We ran DFT (PBE) on the point defect Cd$_{Al}$ in scandium aluminum nitride ScAlN$_2$ (No. 12) (biaxial ε$_∥$ = +1% in (11$\bar{2}$0) ({110} in cubic indices), 11.1% Cd) and found that its a-axis lattice constant is 5.349 Å, its unit cell dimension b is 3.094 Å, its unit-cell edge length c is 5.300 Å, its mean distance between the dopant and its 6 nearest neighbours is 2.280 Å and its volume change per atom is 1.655 %.